DFT (r2SCAN) predicts that neutral $\mathrm{V_{P}}$ in Al$_5$P$_3$Se$_3$ (No. 25) (1c site (0.5, 0, 0.75), under P-rich conditions) has a formation energy without structural relaxation of 5.09 eV and a net magnetic moment change Δμ of 1 μ_B.

r2SCAN+rVV10 predicts that neutral $\mathrm{V_{S}}$ in 2H-MoS$_2$ (in the sulfur-rich limit) has a formation energy without structural relaxation of 3.27 eV and a net magnetic moment change Δμ of 0.0 μ_B.

DFT (r2SCAN) predicts that neutral $\mathrm{V_{Fe}}$ in filled skutterudite LaFe$_4$P$_{12}$ (in the iron-rich limit) has a formation energy without structural relaxation of 3.51 eV and a net magnetic moment change Δμ of 0.0 μ_B.

r2SCAN+U gives neutral $\mathrm{V_{Nd}}$ in BaNd$_2$Mn$_2$O$_7$ (No. 139) (in the neodymium-rich limit) a formation energy without structural relaxation of 10.28 eV and a change in total magnetization ΔM (4f moments not counted) of -3 μ_B.

DFT (r2SCAN) predicts that neutral $\mathrm{V_{Pt}}$ in L12 ScPt$_3$ (No. 221) (in the platinum-rich limit) has a formation energy without structural relaxation of 2.27 eV and a net magnetic moment change Δμ of 0.0 μ_B.

DFT (r2SCAN) predicts that neutral $\mathrm{V_{O}}$ in Ba$_2$SrIrO$_6$ (No. 12) (4i site at (0.28, 0, 0.22), O-rich conditions) has a formation energy without structural relaxation of 3.87 eV.

DFT (r2SCAN) gives a neutral S vacancy in Sc5SeS5 (C2/m) (site 4i at 0.17 0 0.33, S-rich) a formation energy without structural relaxation of 4.66 eV and a net magnetic moment change Δμ of 0.0 μ_B.

DFT (r2SCAN) gives a neutral Rh vacancy in CaRhO3 (Cmcm) (Rh-rich) a formation energy without structural relaxation of 7.17 eV and a net magnetic moment change Δμ of 3 μ_B.

DFT (r2SCAN) gives a neutral Zn vacancy in Zn4P6ON12 (I-43m) (Zn-rich) a formation energy without structural relaxation of 6.30 eV and a net magnetic moment change Δμ of 2 μ_B.

DFT (r2SCAN) predicts that a neutral Cu vacancy in CuZn2AlS4 (I-42m) (Cu-rich) has a formation energy without structural relaxation of 1.10 eV.

DFT (r2SCAN) gives a neutral Si vacancy in SrPtSi (P213) (Si-rich) a formation energy without structural relaxation of 3.40 eV and a net magnetic moment change Δμ of 0.0 μ_B.

DFT (r2SCAN) gives neutral $\mathrm{V_{Pt}}$ in TiMn$_2$Pt (No. 123) (in the platinum-rich limit) a formation energy without structural relaxation of 4.10 eV and a net magnetic moment change Δμ of -0.1 μ_B.

DFT (r2SCAN) predicts that neutral $\mathrm{V_{Co}}$ in hexagonal Laves phase MgCo$_2$ (Wyckoff position 2a at (0, 0, 0), Co-rich limit) has a formation energy without structural relaxation of 1.36 eV and a net magnetic moment change Δμ of -1.6 μ_B.

DFT (r2SCAN) predicts that neutral $\mathrm{v_{Hf}}$ in HfVGe (No. 129) (in the hafnium-rich limit) has a formation energy without structural relaxation of 4.24 eV and a net magnetic moment change Δμ of 0.0 μ_B.

DFT (r2SCAN) gives a neutral Zn vacancy in Zn2TiO4 (P4322) (site 4a at 0 0.24 0, Zn-rich) a formation energy without structural relaxation of 6.51 eV.

DFT (r2SCAN) predicts that neutral $\mathrm{V_{P}}$ in SrP$_2$ (No. 14) (4e site (0.29, 0.63, 0.93), under P-rich conditions) has a formation energy without structural relaxation of 1.66 eV and a net magnetic moment change Δμ of 1 μ_B.